Simulation summary

Crystal & System & Functional & Remark & Result \\
\hline
Si dangling bond (backed by two C and one N) with an added O near the nitrided SiO₂/4H-SiC(112̄0) interface & site 0.7 Å into 4H-SiC from slab interface 2 & hybrid DFT (HSE06) & one site in one model & net spin magnetic moment in charge state -1 0.00 μB; nearest-neighbor distance of the O atom, to Si, charge state -1 1.537 Å; IAO partial charge on O (charge state -1) -1.01 e \\
O vacancy with 2 La in place of 2 Hf beside it near the interface of orthorhombic HfO2(100) on amorphous SiO2 & within orthorhombic-phase HfO₂ at a distance of 0.7 Å from interface 1 & hybrid DFT (HSE06) & one site in one model & net spin magnetic moment in charge state -1 1 μB; largest Hirshfeld-projected spin on any one atom, an La atom, charge state -1 0.25 μB \\
H interstitial at SiO₂/polar GaN interfaces & interface 1: amorphous SiO₂ on the (0001) Ga-terminated face of GaN, site 1.8 Å into the SiO₂, bonded to 1 O at q = +1, to 1 Si at q = -1 & hybrid DFT (HSE06) & one site in one model & net spin magnetic moment in charge state -1 0.00 μB; nearest-neighbor distance of the H atom, to Si, charge state -1 1.456 Å; IAO partial charge on H (charge state -1) -0.19 e \\
near-interface V_Ge in a SiO₂/Si₀.₇₅Ge₀.₂₅(110) stack (Si₀.₇₅Ge₀.₂₅ strained to the Si lattice) & d = 2.8 Å from interface 1 into Si₀.₇₅Ge₀.₂₅, NN: 4 Si & hybrid DFT (HSE06) & one site in one model; the defect moves or rebonds away from this site; its rebonding leaves an atom further out short of a bond & net spin magnetic moment in charge state -3 1 μB; d_min(Si–Si) across the vacancy, q = -3 2.37 Å; largest Hirshfeld-projected spin on any one atom, an Si atom, charge state -3 0.28 μB \\